{"compound": "bare Cu(111)", "system": "ordered monolayer of the thiol C4H10S (R-SH → RS* + ½ H2, R = butyl)", "method": "r2SCAN+rVV10 on rev-vdW-DF2 geometries", "remark": "not checked against measurements; without the metal adatoms that real thiolates bind; a small difference, which magnifies errors", "energy change per molecule added on taking the packing density from 3.64 to 4.55 per nm² (negative if energy is released) [eV]": -1.4, "energy change per molecule added on taking the packing density from 4.55 to 5.21 per nm² (negative if energy is released) [eV]": -1.6}